DFT results

According to r²SCAN+rVV10, Sn2O3 (space group R-3) has a cell volume per atom of 16.8 Å³/atom.
According to HSE06, Li17MnTiTa17O36 (space group Cm) has a calculated band gap of 2.43 eV.
At the r²SCAN+rVV10 level, SbTe2F6 (space group P-1) shows a calculated band gap of 0.85 eV.
According to r²SCAN+rVV10, Mg2ZnO3 (space group C2/c) has an E_form of -2.55 eV per atom.
According to HSE06, CaMn(BO3)2 (space group R-3) has a calculated direct band gap of 3.92 eV.
At the r²SCAN+rVV10 level, Rb2WO(O2)F4 (space group Cmc2_1) shows a B_0 of 20 GPa.
According to r²SCAN+rVV10, the (100) face of As15Te2S16Br15 (space group P1) has an E_surf of 0.17 J/m^2.
According to r²SCAN+rVV10, Cu5Ga3Te6I2 (space group I-43m) has a modulus of rigidity of 25 GPa and a Young modulus of 64 GPa.